At the r²SCAN level, H-type lanthanum pyrosilicate shows a frequency ω of the strongest infrared-active mode of 935 cm⁻¹, a band strength A of the most intense IR absorption of 687 km/mol, a summed IR intensity ΣI_IR of 9191 km/mol and a maximum polar-mode LO frequency ω_LO of 1060 cm⁻¹.